Computed values

1. OH/H2O-terminated AlN(0001) (3:1 ratio, all topmost Al sites occupied), etch step *Al + *OH + HCl(g) → *Al-Cl + H2O(g) (HCl turning OH into H2O), 1.00 nm² surface cell: r2SCAN+rVV10 (remark: other bonds change too; the polar slab has an unscreened field; the saddle covers only a later part of the step; the saddle may be that of another motion; the surface is metastable, as it has a lower form) zero-point correction to the activation barrier (from the start of the path) 0.01 eV, zero-point correction to the transition-state energy (relative to the separated reactants) 0.13 eV